Simulation summary

The reaction ZrCl4 → ZrCl3* + Cl* on a-Si3N4 with 4.3 NH2/nm² and 4.3 NH/nm² (1.16 nm² periodic slab, gas held at 10 Pa) was studied in transition-state theory on rev-vdW-DF2//r²SCAN+rVV10 (remark: this method missed its lab check on sticking probabilities; its edge-sharing tetrahedra may be unusually reactive; one patch of a glass that a learned potential made; other bonds change too; the product can fall back, so it assumes a further step that takes 1 s; the slab has a lower form; with estimated vibrations), where its lg(r_net / s⁻¹) per site, competing pathways excluded, T = 150 °C equals -2.8, its lg(r_net / s⁻¹) per site, competing pathways excluded, T = 250 °C equals -0.7, its lg(r_net / s⁻¹) per site, competing pathways excluded, T = 350 °C equals -0.8 and its lg(r_net / s⁻¹) per site, competing pathways excluded, T = 450 °C equals -2.1.

Within transition-state theory on r²SCAN+rVV10, the reaction O-H* + RuCp2 → O-Ru(C5H5)* + CpH (RuCp2 = bis(cyclopentadienyl)ruthenium) at a full inhibitor layer of (dimethylamino)trimethylsilane (bound by SiMe3(NMe2) + H* → SiC3H9* + C2H7N; 0.7 per nm²) on methylated a-SiO2 representing SiOCH, with surface densities of 2.8 nm⁻² for Si-CH3 and 1.4 nm⁻² for OH (1.45 nm² periodic slab, gas held at 10 Pa) (remark: not checked against measurements; one patch of a glass that a learned potential made; the slab may have a lower form; with estimated vibrations) is found to have a lg(r_net / s⁻¹) per site, competing pathways excluded, T = 150 °C of -25.7, a lg(r_net / s⁻¹) per site, competing pathways excluded, T = 250 °C of -19.9 and a lg(r_net / s⁻¹) per site, competing pathways excluded, T = 350 °C of -16.1.

Within transition-state theory on rev-vdW-DF2//r²SCAN+rVV10, the reaction O-H* + Ru(EtCp)(NC4H4) → O-Ru(EtCp)* + pyrrole (Ru(EtCp)(NC4H4) = (ethylcyclopentadienyl)(pyrrolyl)ruthenium) on amorphous HfO2 with 6.7 OH per nm² (1.19 nm² cell, gas at 10 Pa) (remark: this method missed its lab check on sticking probabilities; one patch of a glass that a learned potential made) is found to have a lg(r_net / s⁻¹) per site, competing pathways excluded, T = 150 °C of -7.3, a lg(r_net / s⁻¹) per site, competing pathways excluded, T = 250 °C of -3.2, a lg(r_net / s⁻¹) per site, competing pathways excluded, T = 350 °C of -2.6 and a lg(r_net / s⁻¹) per site, competing pathways excluded, T = 450 °C of -2.5.

Within transition-state theory on r²SCAN+rVV10, the reaction [S]* + HfCp(NMe2)3 → NMe2* + [S]Hf(C5H5)(NMe2)2* (HfCp(NMe2)3 = (cyclopentadienyl)tris(dimethylamido)hafnium) at a full inhibitor layer of benzenethiol (bound by PhSH → C6H5* + S* + ½ H2; 1.9 per nm²) on pristine Ru(0001) (1.57 nm² periodic slab, gas held at 10 Pa) (remark: not checked against measurements; from a constrained structure, not a true saddle; the product can fall back, so it assumes a further step that takes 1 s; with estimated vibrations) is found to have a lg(r_net / s⁻¹) per site, competing pathways excluded, T = 150 °C of -18.0, a lg(r_net / s⁻¹) per site, competing pathways excluded, T = 250 °C of -18.3 and a lg(r_net / s⁻¹) per site, competing pathways excluded, T = 350 °C of -18.6.

Within transition-state theory on rev-vdW-DF2//r²SCAN+rVV10, the reaction MoCp2H2 → MoH(C5H5)2* + H* (MoCp2H2 = bis(cyclopentadienyl)dihydridomolybdenum) on amorphous WO3 with 4.1 OH per nm² (a model of tungsten's native oxide) (1.46 nm² cell, gas at 10 Pa) (remark: this method missed its lab check on sticking probabilities; a higher saddle may lie on the way; an unconfirmed saddle; one patch of a glass that a learned potential made; the product can fall back, so it assumes a further step that takes 1 s; with estimated vibrations) is found to have a lg(r_net / s⁻¹) per site, competing pathways excluded, T = 150 °C of -9.2, a lg(r_net / s⁻¹) per site, competing pathways excluded, T = 250 °C of -10.1, a lg(r_net / s⁻¹) per site, competing pathways excluded, T = 350 °C of -10.8 and a lg(r_net / s⁻¹) per site, competing pathways excluded, T = 450 °C of -11.3.

The reaction Mo(PhEt)2 → C16H19Mo* + H* (by C-H scission; Mo(PhEt)2 = bis(ethylbenzene)molybdenum) on pristine W(110) (1.13 nm² periodic slab, gas held at 10 Pa) was studied in transition-state theory on rev-vdW-DF2//r²SCAN+rVV10 (remark: this method missed its lab check on sticking probabilities; a lower, reacted state exists; a structure isn't fully relaxed; assumes that the H is carried off; crowded by its periodic images; the adsorbed molecule has a nearly broken bond), where its lg(r_net / s⁻¹) per site, competing pathways excluded, T = 150 °C equals 3.7, its lg(r_net / s⁻¹) per site, competing pathways excluded, T = 250 °C equals 4.1, its lg(r_net / s⁻¹) per site, competing pathways excluded, T = 350 °C equals 4.1 and its lg(r_net / s⁻¹) per site, competing pathways excluded, T = 450 °C equals 4.0.

The reaction Mo(C6H6)2 → Mo(C6H6)* + C6H6 at a full inhibitor layer of bis(dimethylamino)dimethylsilane (bound by SiMe2(NMe2)2 + H* → SiC4H12N* + C2H7N; 1.8 per nm²), less one molecule per cell, on amorphous Al2O3 surface bearing 7.2 OH groups per nm² (1.11 nm² periodic slab, gas held at 10 Pa) was studied in transition-state theory on r²SCAN+rVV10 (remark: not checked against measurements; a structure isn't fully relaxed; from a constrained structure, not a true saddle; one patch of a glass that a learned potential made; the slab has a lower form; the true top may be higher; with estimated vibrations), where its lg(r_net / s⁻¹) per site, competing pathways excluded, T = 150 °C equals -17.3, its lg(r_net / s⁻¹) per site, competing pathways excluded, T = 250 °C equals -13.3 and its lg(r_net / s⁻¹) per site, competing pathways excluded, T = 350 °C equals -10.7.

Within transition-state theory on ωB97M-V//r²SCAN+rVV10, the reaction Si-H* + Ru(C6H6)(chd) → Si-Ru(chd)(C6H6·H)* (Ru(C6H6)(chd) = (benzene)(1,3-cyclohexadiene)ruthenium) on Si(100) (2×1) reconstructed surface with every dimer atom capped by one H (1.18 nm² periodic slab, gas held at 10 Pa) (remark: r2SCAN+rVV10 missed its lab check on sticking probabilities; a higher saddle may lie on the way; a lower path may exist; an unconfirmed saddle; the product can fall back, so it assumes a further step that takes 1 s) is found to have a lg(r_net / s⁻¹) per site, competing pathways excluded, T = 150 °C of -8.7, a lg(r_net / s⁻¹) per site, competing pathways excluded, T = 250 °C of -9.9, a lg(r_net / s⁻¹) per site, competing pathways excluded, T = 350 °C of -10.8 and a lg(r_net / s⁻¹) per site, competing pathways excluded, T = 450 °C of -11.3.